Calculated properties

HfO$_2$ (space group Pca2$_1$, no. 29), N-H pair (N$_{O}$–H$_{i}$), charge +1, spin 1/2, on the O site with 3 Hf at a mean 2.10 Å, about C1 symmetry, nucleus: Hf with 6 O at 2.02 to 2.21 Å and 1 N at 2.49 Å, 2.49 Å from the atom with the most spin; r2SCAN on HSE06 geometries (remark: this charge is never the stable one; the electron may be partly the host's own); net spin on the atom (in its Voronoi cell) 0.021 electrons
wurtzite ZnO (space group P63mc), Ag on Zn's site next to F on O's site, in its lowest form at each charge; DFT (r2SCAN) (remark: not checked against measurements); relaxation volume (charge +1, Fermi level at the valence band top) 11.3 Å³; relaxation volume (charge +1, Fermi level at the conduction band bottom) 12.9 Å³; slope of the formation energy with tensile biaxial strain in the (001) plane (charge +1, Fermi level at the valence band top) -171 meV/%; slope of the formation energy with tensile strain under uniaxial stress along [100] (charge +1, Fermi level at the valence band top, minimum over orientations) -69 meV/%; slope of the formation energy with tensile strain under uniaxial stress along [100] (charge +1, Fermi level at the valence band top, maximum over orientations) -33 meV/%
acidic In–O hydrolysis (cluster: In(OH)$_2$(H$_2$O)-OIn(OH)$_2$(H$_2$O), model for: In$_2$O$_3$, etchant: aq. H$_3$O⁺), hydrolysis reaction, 3 additional explicit waters, etchant concentration 1 mol/L; ωB97M-V/C-PCM//B3LYP-D4 (remark: this method missed its lab check; the metal has fewer neighbors than in many solids, so may react far more easily than its film; the metal may hold too few waters; ωB97M-V's barriers on metals are below measured ones; forms with a further bridge, which can be much lower, were left out); Gibbs energy barrier at 25 °C (largest rise from the reactants or any minimum reached first) 40.7 kJ/mol; log10 of the Eyring rate per bond in s⁻¹ (25 °C, 1 mol/L of etchant) 5.7
H/Si(110) surface, H-covered everywhere but the reaction site, reaction SiH2Cl2(g) → SiH2Cl* + Cl* (dissociative adsorption) at two top atoms that face each other across a trough (bare Si and bare Si), lateral cell area of 1.25 nm²; rev-vdW-DF2//r2SCAN+rVV10 (remark: not checked against measurements); adsorption energy before reaction (negative if bound) -0.30 eV; reaction energy (from the separated reactants to the product) -2.35 eV
VN (space group P-6m2), Be migration by the vacancy mechanism, on V's site, paired with a vacancy of V; PBEsol on r2SCAN geometries (remark: not checked against measurements; a structure wasn't relaxed in its final electronic state); solute-vacancy binding energy (positive if they attract) 1.05 eV
rhombohedral BaTiO3 (space group R3m), Si on Ti's site; DFT (r2SCAN) (remark: this charge state isn't settled); Bader charge of the Si atom (defect charge +2) 3.32 e; Bader charge of the Si atom (defect charge +1) 3.30 e
RhSi (space group Pnma), S migration by the interstitial mechanism, on the way S takes a site of Si and pushes that atom out, in the fastest direction, along [010]; PBEsol + harmonic transition-state theory on rescaled r2SCAN geometries and vibrations (remark: not checked against measurements; most of the impurity would be trapped at vacancies, so a measured diffusivity would be lower); log10 of the diffusivity in m²/s (100 °C) -21.0; log10 of the diffusivity in m²/s (400 °C) -14.2; log10 of the diffusivity in m²/s (800 °C) -11.1; activation energy of diffusion (Arrhenius slope at 400 °C) 1.12 eV; log10 of the diffusion prefactor D0 in m²/s (400 °C) -5.8
C (space group Fd-3m), Be on C's site next to Be on C's site, charge +1, spin 1/2, about Cs symmetry, nucleus: C with 3 C at 1.50 to 1.57 Å and 1 Be at 1.60 Å, 4.06 Å from the atom with the most spin; hybrid DFT (HSE06); principal ¹³C hyperfine value (smallest in size) 14.7 MHz; principal ¹³C hyperfine value (middle in size) 15.6 MHz; principal ¹³C hyperfine value (largest in size) 44.9 MHz; core-polarization part of the isotropic ¹³C hyperfine coupling -10.9 MHz
Al$_2$O$_3$/In$_{0.5}$Ga$_{0.5}$As(001) stack (cation-terminated substrate), O atom (bonded to 3 Al at 1.79 to 1.89 Å; 2.8 Å from the defect's centre; 2.6 Å into the amorphous Al2O3 from the interface) at an O vacancy (charge 0; 0.8 Å into the amorphous Al2O3 from the interface) in a stack; PBEsol ΔSCF on HSE06 geometries (remark: atoms' shifts narrowly missed their lab check; one small model of the interface; the alloy is an ordered stand-in; atoms move off their sites); core-level O 1s binding-energy shift (relative to the mean line inside the amorphous Al2O3 without the defect) 0.18 eV; initial-state part of the O 1s shift (relative to the mean line inside the amorphous Al2O3 without the defect) 0.64 eV; final-state (screening) part of the O 1s shift (relative to the mean line inside the amorphous Al2O3 without the defect) -0.46 eV
rocksalt MgO, interstitial Fe, q = +3, 5 unpaired spins, without phonon-carrier scattering; r2SCAN + T-matrix and Boltzmann transport (remark: this method missed its lab check on dopants that give free carriers; the defect's scattering is probably a little low; leaves out scattering by the defect's spin or reorientation); lattice thermal conductivity at 300 K (1e17 defects/cm³) 53.7 W/(m K); lattice thermal conductivity at 300 K (1e18 defects/cm³) 53.0 W/(m K); lattice thermal conductivity at 300 K (1e19 defects/cm³) 48.0 W/(m K); lattice thermal conductivity at 300 K (1e20 defects/cm³) 29.8 W/(m K); lattice thermal conductivity at 300 K (1e21 defects/cm³) 11.4 W/(m K)
substitutional Pd at the Si site 0.4 Å below the Sc-terminated ScSi(010) surface, axes labelled so that c < a < b; r2SCAN+rVV10 on rescaled rev-vdW-DF2 geometries (remark: the same calculation in rev-vdW-DF2 missed its lab check on pure metals); substitution energy (Pd taken from solid Pd, Si returned to solid Si) 0.28 eV
O vacancy with added 2 H near the interface of SiO2 on Si(001) (model 2), at a depth of 1.4 Å in amorphous SiO$_2$ from interface 1; DFT (r2SCAN) (remark: one site in one model; shallow levels aren't counted); stable charge across the gap of Si 0.00 e
V_O + 2 H near the a-La$_2$O$_3$/a-SiO$_2$ interface, at a depth of 1.6 Å in amorphous SiO$_2$ from interface 1; hybrid DFT (HSE06) (remark: one site in one model; the defect moves or rebonds away from this site; the passivant doesn't stay bonded at the defect; an unsure charge correction; its depth differs with its charge; not checked against measurements); binding energy (positive if bound) relative to 2 free H atoms (Fermi level at the VBM of amorphous La2O3) 11.20 eV; binding energy (positive if bound) relative to 2 free H atoms (Fermi level at mid-gap of amorphous La2O3) 6.47 eV
reaction of the SiCN model cluster Si(CH$_3$)$_2$(NH$_2$)-NHSiH$_3$ with OH⁻ and N(CH$_3$)$_4$⁺ in water that breaks the Si–N bond, reactants plus 3 explicit H2O, preformed etchant complex conc. 1 M, associative mechanism; r2SCAN-D4/SMD//B3LYP-D4 (remark: this method missed its lab check; the change with temperature is unreliable; ωB97M-V's Si-N barriers are far below those from measured etch rates); log10 of the Eyring rate per bond in s⁻¹ (80 °C, 1 mol/L of preassociated etchant) 0.2
TiSi (space group Pnma, no. 62), Pt diffusion by exchange with a vacancy, replacing silicon, paired with a silicon vacancy, with b < c < a; optB86b-vdW on r2SCAN geometries (remark: not checked against measurements; an upper bound; activation energies built on it missed their lab check); migration barrier (along [010]) 2.97 eV; upper bound on the migration barrier (in all three dimensions) 3.01 eV; top of the highest hop in which the guest moves (above the lowest guest-vacancy pair) 0.62 eV
two H sitting in one O vacancy of amorphous In-Ga oxide having In:Ga = 1:1, mean across sites; r2SCAN + transition-state theory (remark: a learned potential made the glass; not checked against measurements; leaves out hops that are too fast for the theory, which lowers the mean); log10 of the lowest-barrier hop's rate per second (charge 0, H moves among the metals, at 100 °C) -2.8; log10 of the lowest-barrier hop's rate per second (charge 0, H moves among the metals, at 250 °C) 1.7; log10 of the lowest-barrier hop's rate per second (charge 0, H moves among the metals, at 400 °C) 4.2
wurtzite AlN (space group P6$_3$mc, no. 186), Os-on-Al substitution, net spin moment: 1 μB for charge +2, 0 μB for charge +1; hybrid DFT (HSE06) (remark: the carrier changes its orbital on the way; from an extrapolated curve; such barriers missed their lab check, and real ones can be far lower); classical capture barrier from the configuration-coordinate curves (hole capture at charge +1) 0.19 eV
β-Si3N4 (space group P63/m), C on Si's site next to Ti on Si's site, charge -1, spin 1/2, about Cs symmetry, nucleus: Si with 4 N at 1.68 to 1.76 Å, 3.01 Å from the atom with the most spin, mean of 2 alike; hybrid DFT (HSE06) (remark: the isotropic part lacks core polarization); isotropic ²⁹Si hyperfine coupling a -8.94 MHz; axial ²⁹Si hyperfine coupling b (A∥ = a + 2b) 0.42 MHz
4H-SiC (space group P63mc), Mo on Si's site, 4H polytype, charge -1, spin 3/2, on the quasi-cubic site of Si, about Cs symmetry, nucleus: Si with 4 C at 1.85 to 1.91 Å, 3.16 Å from the atom with the most spin, mean of 2 alike; r2SCAN on HSE06 geometries; net spin on the atom (in its Voronoi cell) 0.034 electrons
PF3 adsorbed on Rh(111) precovered with 6.0 P per nm², 1.01 nm² cell; r2SCAN+rVV10//rev-vdW-DF2 (remark: the same calculation in rev-vdW-DF2 missed its lab check on clean surfaces; the slab's lower magnetic state isn't used); adsorption energy (negative if bound) -2.06 eV; change in adsorption energy from the clean surface (positive if weaker) 0.22 eV
a-As$_2$Se$_3$, one CO molecule, lowest-energy interstitial site of one cell, centre 2.67 Å from the nearest pristine host atom, shortest contact with the host C···Se 3.16 Å; r2SCAN on r2SCAN+rVV10 geometries (remark: not checked against measurements; a learned potential made the glass); solution energy (from the free gas, negative if bound) 0.16 eV
Al$_2$Au (space group Fm-3m, no. 225), Si diffusion by exchange with a vacancy, replacing aluminum, with an aluminum-site vacancy as its partner; optB86b-vdW on r2SCAN geometries (remark: not checked against measurements; activation energies built on it missed their lab check); migration barrier (in all three dimensions) 1.08 eV; top of the highest hop in which the guest moves (above the lowest guest-vacancy pair) 1.08 eV
gaseous BO(OH), name: hydroxooxoboron; binary-encounter-Bethe (BEB) theory on G0W0 levels//ωB97X-D3(BJ) (remark: not checked against measurements); total electron-impact ionization cross section at 15 eV 0.247 Å²; total electron-impact ionization cross section at 20 eV 1.15 Å²; total electron-impact ionization cross section at 30 eV 2.69 Å²; total electron-impact ionization cross section at 50 eV 4.25 Å²; total electron-impact ionization cross section at 70 eV 4.79 Å²; total electron-impact ionization cross section at 100 eV 4.93 Å²
GaAl7N8 (space group Cm), Gd on Ga's site, an ordered alloy, in the growth that favours it most, with chemical potentials relative to the elements of -2.37 eV for Gd and -0.03 eV for Ga; r2SCAN with HSE06 band edges (remark: not converged with the cell's size; the guest's 4f shell is frozen; not checked against measurements); formation energy with Fermi level at valence band top (charge 0) 2.46 eV; formation energy with Fermi level at valence band top (charge -1) 8.26 eV; formation energy with Fermi level in mid gap 2.46 eV
regular Si atom (as a self-trapping site) near the interface of HfO2/SiO2 on Si0.75Ge0.25(001) strained to Si, 2.4 Å into the amorphous SiO2 from interface 4, the lower (001) face of Si0.75Ge0.25 against SiO2, at a site bonded to 4 O; HISS (remark: one site in one model; shallow levels aren't counted); stable charge across the gap of Si0.75Ge0.25 0.00 e
SiO$_2$, struck Si lattice atom, α-quartz form, 0 K, 180-atom system, one knock-on event transferring 35.7 eV in the [0.27 -1 0.73 -0.64] direction to an atom with 4 bonded O neighbours, aimed 49° away from one, initial line of flight missing the O site 3.3 Å ahead by 1.2 Å; DFT (r2SCAN) (remark: not checked against measurements); potential energy over the perfect crystal's (at the trajectory's highest frame) 29.17 eV
O-vacancy defect near the interface between Al$_2$O$_3$ and Al$_{0.25}$Ga$_{0.75}$N(0001), 4.8 Å into the amorphous Al2O3 from interface 1, the Ga face, (0001), of Al0.25Ga0.75N against Al2O3, total charge +2, reaction: H in the O vacancy + H on a nearby anion → the vacancy + H2; HISS + transition-state theory with a kT/h prefactor (remark: one path at one site in one model; not checked against measurements); log10 of the zero-point-corrected forward rate per second (at 125 °C) -2.4; log10 of the zero-point-corrected forward rate per second (at 400 °C) 4.1; log10 of the zero-point-corrected reverse rate per second (at 125 °C) 7.9; log10 of the zero-point-corrected reverse rate per second (at 400 °C) 10.2
reaction Al(C2H5)2(dmap)* → Al(C2H5)2* + dmap* on Al/Cu-terminated η2-CuAl(001) (axes b < c < a), dmap: 1-dimethylamino-2-propoxide; optB88-vdW//rev-vdW-DF2 (remark: this method puts whole depositions too far uphill); reaction energy (each species adsorbed separately) 0.35 eV
AlRu (space group Pm-3m, no. 221), tensile axis ∥ [210], all other σ$_{ij}$ = 0; DFT (PBEsol); true tensile stress (at 1% tensile strain) 2.65 GPa; true tensile stress (at 2.5% tensile strain) 6.40 GPa; true tensile stress (at 5% tensile strain) 12.0 GPa; true tensile stress (at 7.5% tensile strain) 16.9 GPa; true tensile stress (at 10% tensile strain) 21.0 GPa; true tensile stress (at 12.5% tensile strain) 24.4 GPa
a-InGaZnO$_4$ (6.9 OH/nm²), band of the Ga-O stretch of O bonded to Ga and Si (one mode per cell) at the reacting site before the step O-SiH2(NEt2)* + H2O → O-SiH2(OH)* + HNEt2 (earlier: SiH2(NEt2)2 binds at O-H and loses NEt2 as HNEt2), A$_{cell}$ = 1.2 nm²; r2SCAN+rVV10 (remark: one small patch, and a learned potential made the glass); mean length of the stretching bonds 1.807 Å; Cartesian force constant between the bond's two atoms (along the bond) 16.6 eV/Å²; share of the named motion in the band 59 %
a-InGaO (In:Ga = 2:1), O atom (bonded to 3 In; 3.51 Å from the defect) at an O vacancy (charge +2; the missing O was bonded to 3 In; nearest metals In at 1.8 Å, In at 2.1 Å, In at 2.5 Å, In at 3.3 Å and Ga at 3.3 Å); LAK on r2SCAN geometries (remark: such values missed their lab check; a learned potential made the glass; includes a lasting rearrangement of the glass); quadrupole coupling C_Q of ¹⁷O 5.39 MHz
a Si dangling bond (backed by two Si and one O) near the interface of HfSiO4 on Si(001), 0.6 Å into the Si from interface 2, the lower (001) face of Si against HfSiO4, total charge 0, reaction: Si-H + H2O → Si-OH + H2; HSE06 + transition-state theory with a kT/h prefactor (remark: one path at one site in one model; not checked against measurements); log10 of the zero-point-corrected forward rate per second (at 125 °C) -5.7; log10 of the zero-point-corrected forward rate per second (at 400 °C) 2.1; log10 of the zero-point-corrected reverse rate per second (at 125 °C) -4.9; log10 of the zero-point-corrected reverse rate per second (at 400 °C) 2.6